Computed values

Calculations on Nd3Ti3O8Se2 in P2_1/m, #11 with r2SCAN+U (remark: 4f levels left out) yield an energy above hull of 0.0 meV/atom, a density of 5.81 g/cm³ and a net moment without 4f moments of 0.00 μB per formula unit.
Calculations on Rh7PtGa4 in P-1, #2 with r2SCAN yield a resistivity times mean free path along worst axis of 17.4 ×10⁻¹⁶ Ω m².